ordered CdI1.5Br0.5 (Pm, monoclinic) / HSE06+D3 / V/N: 35.6 Å³/atom
SrLaO4 (Cm, monoclinic) / PET-MAD-S 1.6 (machine-learned potential) / V/N: 16.1 Å³/atom
BaSrCa4P4 (C2/m, monoclinic) / PBEsol (remark: doubtful: it relaxed to a cell whose proportions differ from the given one's by over 8%) / V/N: 28.9 Å³/atom
GaAl2B2N5 (Imm2) / PET-MAD-S 1.6 (machine-learned potential) / V/N: 8.6 Å³/atom
Mg5Zn (P-6m2) / PBEsol / V/N: 21.0 Å³/atom
Al6B2N2As5P (P1, triclinic) / PBEsol (remark: doubtful: it relaxed to a cell whose proportions differ from the given one's by over 8%) / V/N: 16.8 Å³/atom
K2Pb2Ge2O7 (P-3, trigonal) / PBEsol / V/N: 17.6 Å³/atom
Ga6As4PSb (P1, triclinic) / MACE-MPA-0 (machine-learned potential) / V/N: 24.2 Å³/atom
Ca3Hg2As4 (C2/m, monoclinic) / r2SCAN / V/N: 24.0 Å³/atom
GaAl3P3As (P3m1, trigonal) / r2SCAN / V/N: 21.1 Å³/atom
Ag2Mn2TiSe6 (P-31m, trigonal) / MACE-MPA-0 (machine-learned potential) / V/N: 21.4 Å³/atom
Sc2Se3 (Fddd) / r2SCAN / V/N: 24.3 Å³/atom